According to RPBE ΔSCF on r2SCAN+rVV10 geometries, a surface Rh atom (bonded to 9 Rh, and to 2 C of the adsorbate; 0.2 Å above the adsorbate-free surface's top heavy atom; one of 2 alike) beside reacted MgCp2 (split into C5H5Mg (on Rh) and C5H5 (on Rh)) on bare Rh(111) surface (1.01 nm⁻² coverage) (remark: its lab check passed, but had no case like this; other products may be lower) has a BE(Rh 3d5/2) relative to the Fermi edge with single-line experimental calibration of 307.13 eV and a binding energy offset of the rhodium 3d5/2 photoemission peak from the substrate's own peak of -0.09 eV.